First-principles data

Compound	Symmetry	Functional	Elastic modulus C44 [GPa]	Hill-averaged Poisson ratio	vL (polycrystal) [km s⁻¹]	Polycrystalline shear wave velocity [km s⁻¹]	Debye characteristic temperature from elastic data [K]
CdInBiTe	#160	GGA-PBEsol	12.71	0.328	2.968	1.503	151.8